{"compound": "Fe3O(TeO3)3Cl", "space_group": "P21/c", "method": "r²SCAN+U", "ρ [g/cm3]": 5.03, "formation energy with respect to competing phases [meV atom⁻¹]": 1}